First-principles data

| Compound | Symmetry | Case | Functional | Remark | Result |
|---|---|---|---|---|---|
| gaseous BH3 | - | name: borane | binary-encounter-Bethe (BEB) theory on Hartree-Fock orbitals with an ωB97M-V threshold | this method missed its lab check | σ_max (total electron-impact ionization) 3.24 Å² |
| Sn on Ga's site near the interface of amorphous SiO2 on amorphous InGaZnO4 (model 2) | - | 3.5 Å from interface 1 in a-InGaZnO4, coordinated by 4 O | HSE06 hybrid DFT | one site in one model | net spin magnetic moment in charge state +1 0.00 Bohr magnetons; d(Sn–O), shortest bond of the Sn atom, q = +1 1.958 Å; IAO-based partial atomic charge on Sn at total charge +1 1.74 e |
| reduced-density amorphous InGaZnO4 (ρ = 5.53 g cm⁻³) | - | metal with a share of the trapped electrons at an O vacancy (charge 0) | LAK on r2SCAN geometries | such values missed their lab check; a learned potential made the glass; some sites may ionize in a larger cell; some sites include a lasting rearrangement of the glass | mean absolute ⁷¹Ga quadrupolar coupling constant C_Q over 23 sites where that atom is Ga 17.2 MHz; minimum absolute ⁷¹Ga quadrupolar coupling constant C_Q among 23 sites where that atom is Ga 4.1 MHz; largest absolute ⁷¹Ga NQCC (C_Q) across 23 sites where that atom is Ga 28.0 MHz; SD (1σ) of absolute ⁷¹Ga C_Q values (23 Ga sites) 6.0 MHz |
| polar orthorhombic (Pca21) HfO2 with Se on 3.12% of the anion sites | - | stress-free, Hf32O62Se2 cell, single domain, axis 1 the long one and 3 along the polarization as counted from fluorite | r2SCAN+rVV10 | - | clamped-ion e33 0.54 C m⁻²; ionic contribution to the piezoelectric coefficient e33 -2.18 C m⁻²; clamped-ion elastic modulus C33 421 GPa |
| single Mg adatom on β-Si3N4(10-10) with 4.5 NH2 and 4.5 NH per nm² | - | not reacted with the substrate | rev-vdW-DF2 | the same calculation in r2SCAN+rVV10 missed its lab check | energy released on adsorbing a free atom from vacuum (positive if exothermic) 0.27 eV |
| MgZnO2 (Pmc21) with Nb on 6.25% of the Zn sites (1.3×10²¹ cm⁻³) | - | ordered alloy, periodic array of neutral dopants, at the undoped r2SCAN lattice, no spin-orbit coupling | LAK on r2SCAN geometries | not checked against measurements; one dopant per cell can't show mixed charge states | number of free electrons donated by each dopant atom 1 |
| monoclinic HfO2 | P21/c | Sc on Hf's site next to interstitial Cu, net spin 1 μB at charge +1 and 0 μB at charge 0 | r2SCAN meta-GGA | - | mass-weighted displacement ΔQ between charge states +1 and 0 5.55 amu^½ Å; largest atom displacement on changing charge state, +1/0 0.59 Å |
| glassy Ga2O3 | - | O atom (bonded to 3 Ga; to 4 Ga without the defect; 2.87 Å from the defect) at an O vacancy with one H 2.9 Å away (charge -1; as H on metal; the missing O was bonded to 3 Ga; the metals nearest to the vacant site are Ga at 1.3 Å, Ga at 1.6 Å, Ga at 2.6 Å, Ga at 3.5 Å and Ga at 3.5 Å) | LAK on r2SCAN geometries | such values missed their lab check; a learned potential made the glass; metals trap two of the electrons | electric quadrupole coupling constant C_Q of the O-17 nucleus 4.58 MHz |
| bare AlN(10-10) surface | - | surface Al atom (bonded to 4 N; 0.1 Å above the adsorbate-free surface's top heavy atom) beside reacted F2 (split into 2 × F (on Al)), adsorbed at a surface density of 1.08 × 10¹⁴ per cm² | r2SCAN+rVV10 | other products may be lower | minimum Al–N bond length 1.76 Å; d_max(Al–N) 1.95 Å |
| Mn_ad on free-standing ML 2H-MoS2 | - | - | rev-vdW-DF2 | its spin or shape changed in this method; not checked against measurements | binding energy of the free neutral atom to the sheet (positive if bound) 0.99 eV |
| bare Rh(111) surface | - | C atom (in C5H5Ru; bonded to H, 2 C and Ru; one of 5 alike) of reacted RuCp2 (split into C5H5Ru (on Rh) and C5H5 (on Rh)), adsorbed at a surface density of 1.01 × 10¹⁴ per cm² | r2SCAN ΔSCF on r2SCAN+rVV10 geometries | not checked against measurements; other products may be lower | C 1s core-level shift relative to C bonded to H, 2 C and Ru in gas-phase RuCp2 (adsorbate-free surface's work function added) -0.45 eV; initial-state part of the C 1s shift (relative to C bonded to H, 2 C and Ru in gaseous RuCp2, after adding the adsorbate-free surface's work function) 1.78 eV; final-state (screening) part of the C 1s shift (relative to C bonded to H, 2 C and Ru in gaseous RuCp2, after adding the adsorbate-free surface's work function) -2.23 eV |
| MgSiO3 with an amorphous structure | - | reaction Si-O + H2 → Si-H + H-O of one molecule with one Si-O bond, at one 1.65 Å bond picked for a low transition state, with the attacked Si bonded to 4 O, and the leaving O to 1 Si and 2 Mg at angles of 93° and 113° to the bond, at the transition state | r2SCAN+rVV10 | a learned potential made the glass; other bonds change too; the highest of 2 saddles | distance between the attacked Si and the leaving O 1.89 Å; d(Si–H) between the attacked atom and the attacking atom from the molecule 1.61 Å; H(attacking)–H(transferred) distance 1.88 Å; d(O_leaving–H_transferred) 0.97 Å |
| subsurface S migration toward the (110) surface of Ta | - | from the preferred subsurface site in the top 2.15 Å to the preferred adsorption site, at 1.6 S atoms per nm² | rev-vdW-DF2 | not checked against measurements; a host atom moved far off its site; the saddle leads to a state with a displaced host atom | overall energy barrier without zero-point correction 0.22 eV; zero-point energy (ZPE) contribution to the activation barrier -0.02 eV; kinetic prefactor (300 °C) 6.8e+12 s⁻¹ |
| otherwise clean A-face InP(111) in the 2×2 reconstruction | - | reaction AsH2C(CH3)3(g) + Cl* → AsHC(CH3)3* + HCl(g) (exchange with a surface group; the molecule's H atom bonds to the surface group's Cl atom, and the rest of the molecule stays on the surface) at a surface In atom, next to an H-covered P atom, in-plane cell area 1.80 nm² | ωB97M-V//r2SCAN+rVV10 | not checked against measurements | E_a (relative to the adsorbed state) 1.56 eV; E_TS relative to separated reactants 0.60 eV; E_b,rev referenced to the adsorbed products 0.06 eV; ΔE‡_overall, largest rise from any state to a subsequent one, desorption step included 1.74 eV |
| amorphous silicon nitride with excess silicon and 13 at.% incorporated H (SiN:H, simulated as Si52N56H16) | - | reaction Si-N + HCl → Si-Cl + H-N of one molecule with one Si-N bond, min. found across such bonds | r2SCAN+rVV10 | barely checked against measurements; the glass is a bond-switching model; probably about 0.2 eV too low, to judge by coupled cluster on molecules; the attacked bond doesn't fully break | relative TS energy ΔE_TS (w.r.t. the gas-phase reactant and guest-free glass) -0.28 eV |
| amorphous InGaZn4O7 capped with amorphous Al2O3 | - | O atom (bonded to 3 Al at 1.82 to 1.96 Å; 4.5 Å from the defect's centre; 5.3 Å into the amorphous Al2O3 from the interface) at an O vacancy (charge 0; 5.1 Å into the amorphous Al2O3 from the interface) in a stack | PBEsol ΔSCF on HSE06 geometries | atoms' shifts narrowly missed their lab check; one small model of the interface | core-level shift (CLS) of O 1s from its mean binding energy inside the pristine (defect-free) amorphous Al2O3 -0.02 eV; initial-state contribution to the O 1s core-level shift relative to the mean line position inside defect-free amorphous Al2O3 0.19 eV; core-hole relaxation contribution to the O 1s chemical shift vs. the defect-free a-Al2O3 interior average -0.21 eV |